| formula | symmetry | functional | result |
|---|---|---|---|
| NH<sub>4</sub>In(C<sub>2</sub>O<sub>4</sub>)<sub>2</sub>·2H<sub>2</sub>O | No. 180 | r2SCAN+rVV10 | rms displacement at 298 K (N, c) 0.208 Å; rms displacement at 298 K (N, perpendicular to c) 0.207 Å; rms displacement at 298 K (H, c) 0.258 Å; rms displacement at 298 K (H, perpendicular to c) 0.247 Å; rms displacement at 298 K (In, c) 0.126 Å; rms displacement at 298 K (In, perpendicular to c) 0.112 Å |
| wurtz-stannite Cu<sub>2</sub>MnSiS<sub>4</sub> | - | r²SCAN | rms displacement at 298 K (Cu, a) 0.124 Å; rms displacement at 298 K (Cu, b) 0.126 Å; rms displacement at 298 K (Cu, c) 0.116 Å; rms displacement at 298 K (Mn, a) 0.110 Å; rms displacement at 298 K (Mn, b) 0.119 Å; rms displacement at 298 K (Mn, c) 0.112 Å |
| SrZnSn | No. 194 | r²SCAN | rms displacement at 298 K (Sr, c) 0.109 Å; rms displacement at 298 K (Sr, perpendicular to c) 0.108 Å; rms displacement at 298 K (Zn, c) 0.145 Å; rms displacement at 298 K (Zn, perpendicular to c) 0.095 Å; rms displacement at 298 K (Sn, c) 0.124 Å; rms displacement at 298 K (Sn, perpendicular to c) 0.086 Å |
| LiZnPS<sub>4</sub> | No. 82 | r²SCAN | rms displacement at 298 K (Li, c) 0.176 Å; rms displacement at 298 K (Li, perpendicular to c) 0.138 Å; rms displacement at 298 K (Zn, c) 0.126 Å; rms displacement at 298 K (Zn, perpendicular to c) 0.116 Å; rms displacement at 298 K (P, c) 0.099 Å; rms displacement at 298 K (P, perpendicular to c) 0.099 Å |
| pucherite (BiVO<sub>4</sub>) | - | r²SCAN | rms displacement at 298 K (Bi, a) 0.093 Å; rms displacement at 298 K (Bi, b) 0.095 Å; rms displacement at 298 K (Bi, c) 0.103 Å; rms displacement at 298 K (V, a) 0.071 Å; rms displacement at 298 K (V, b) 0.078 Å; rms displacement at 298 K (V, c) 0.084 Å |
| RbK(BH4)2 | R-3m | r²SCAN | rms displacement at 298 K (H, c) 0.226 Å; rms displacement at 298 K (H, perpendicular to c) 0.220 Å |
| BaAgScTe3 | P21/m | r2SCAN+rVV10 | rms displacement at 298 K (Ag, a) 0.158 Å; rms displacement at 298 K (Ag, b) 0.132 Å; rms displacement at 298 K (Ag, c) 0.127 Å; rms displacement at 298 K (Ba, a) 0.121 Å; rms displacement at 298 K (Ba, b) 0.096 Å; rms displacement at 298 K (Ba, c) 0.118 Å |
| MgIn<sub>2</sub>TiO<sub>6</sub> | No. 146 | r²SCAN | rms displacement at 298 K (Mg, c) 0.078 Å; rms displacement at 298 K (Mg, perpendicular to c) 0.071 Å; rms displacement at 298 K (In, c) 0.070 Å; rms displacement at 298 K (In, perpendicular to c) 0.064 Å; rms displacement at 298 K (Ti, c) 0.066 Å; rms displacement at 298 K (Ti, perpendicular to c) 0.064 Å |
| CdBeO<sub>2</sub> | No. 33 | r²SCAN | rms displacement at 298 K (Cd, a) 0.089 Å; rms displacement at 298 K (Cd, b) 0.084 Å; rms displacement at 298 K (Cd, c) 0.088 Å; rms displacement at 298 K (Be, a) 0.079 Å; rms displacement at 298 K (Be, b) 0.075 Å; rms displacement at 298 K (Be, c) 0.076 Å |
| Ba<sub>4</sub>Ir<sub>3</sub>NbO<sub>12</sub> | No. 166 | r²SCAN | rms displacement at 298 K (O, c) 0.084 Å; rms displacement at 298 K (O, perpendicular to c) 0.085 Å |
| K<sub>2</sub>Ag<sub>4</sub>S<sub>3</sub> | No. 12 | r²SCAN | rms displacement at 298 K (S, a) 0.151 Å; rms displacement at 298 K (S, b) 0.130 Å; rms displacement at 298 K (S, c) 0.138 Å |
| NiRhF<sub>6</sub> | No. 148 | r2SCAN+U | rms displacement at 298 K (Ni, c) 0.080 Å; rms displacement at 298 K (Ni, perpendicular to c) 0.084 Å; rms displacement at 298 K (Rh, c) 0.071 Å; rms displacement at 298 K (Rh, perpendicular to c) 0.076 Å; rms displacement at 298 K (F, c) 0.109 Å; rms displacement at 298 K (F, perpendicular to c) 0.104 Å |
| potassium silver iridium chloride (KAg2IrCl6) | R-3 | r2SCAN+rVV10 | rms displacement at 298 K (Cl, c) 0.193 Å; rms displacement at 298 K (Cl, perpendicular to c) 0.167 Å |
| NiCr2TiO6 | R3 | r2SCAN+U | rms displacement at 298 K (O, c) 0.068 Å; rms displacement at 298 K (O, perpendicular to c) 0.064 Å |
| AgScS<sub>2</sub> | No. 164 | r²SCAN | rms displacement at 298 K (Ag, c) 0.116 Å; rms displacement at 298 K (Ag, perpendicular to c) 0.222 Å; rms displacement at 298 K (Sc, c) 0.099 Å; rms displacement at 298 K (Sc, perpendicular to c) 0.091 Å; rms displacement at 298 K (S, c) 0.100 Å; rms displacement at 298 K (S, perpendicular to c) 0.092 Å |
| herderite (CaBe(PO<sub>4</sub>)F) | - | r²SCAN | rms displacement at 298 K (P, a) 0.070 Å; rms displacement at 298 K (P, b) 0.063 Å; rms displacement at 298 K (P, c) 0.059 Å; rms displacement at 298 K (O, a) 0.088 Å; rms displacement at 298 K (O, b) 0.085 Å; rms displacement at 298 K (O, c) 0.082 Å |
| AgAuSe<sub>4</sub> | No. 13 | r²SCAN | rms displacement at 298 K (Se, a) 0.108 Å; rms displacement at 298 K (Se, b) 0.126 Å; rms displacement at 298 K (Se, c) 0.106 Å |
| HgP<sub>2</sub> | No. 160 | r2SCAN+rVV10 | rms displacement at 298 K (Hg, c) 0.223 Å; rms displacement at 298 K (Hg, perpendicular to c) 0.236 Å; rms displacement at 298 K (P, c) 0.161 Å; rms displacement at 298 K (P, perpendicular to c) 0.094 Å |
| K<sub>6</sub>MnS<sub>4</sub> | No. 186 | r2SCAN+rVV10 | rms displacement at 298 K (K, c) 0.157 Å; rms displacement at 298 K (K, perpendicular to c) 0.146 Å; rms displacement at 298 K (Mn, c) 0.121 Å; rms displacement at 298 K (Mn, perpendicular to c) 0.111 Å; rms displacement at 298 K (S, c) 0.132 Å; rms displacement at 298 K (S, perpendicular to c) 0.125 Å |
| Sr<sub>2</sub>PdIrO<sub>6</sub> | No. 12 | r²SCAN | rms displacement at 298 K (Sr, a) 0.097 Å; rms displacement at 298 K (Sr, b) 0.092 Å; rms displacement at 298 K (Sr, c) 0.083 Å; rms displacement at 298 K (Pd, a) 0.077 Å; rms displacement at 298 K (Pd, b) 0.059 Å; rms displacement at 298 K (Pd, c) 0.064 Å |
| BaSrTiO<sub>4</sub> | No. 107 | r²SCAN | rms displacement at 298 K (O, c) 0.085 Å; rms displacement at 298 K (O, perpendicular to c) 0.094 Å |
| BaCuAsS<sub>4</sub> | No. 82 | r2SCAN+rVV10 | rms displacement at 298 K (S, c) 0.180 Å; rms displacement at 298 K (S, perpendicular to c) 0.130 Å |
| InRhF<sub>6</sub> | No. 148 | r²SCAN | rms displacement at 298 K (In, c) 0.078 Å; rms displacement at 298 K (In, perpendicular to c) 0.084 Å; rms displacement at 298 K (Rh, c) 0.072 Å; rms displacement at 298 K (Rh, perpendicular to c) 0.077 Å; rms displacement at 298 K (F, c) 0.117 Å; rms displacement at 298 K (F, perpendicular to c) 0.109 Å |
| NiSb2F12 | P-1 | r2SCAN+U+rVV10 | rms displacement at 298 K (F, a) 0.126 Å; rms displacement at 298 K (F, b) 0.122 Å; rms displacement at 298 K (F, c) 0.128 Å |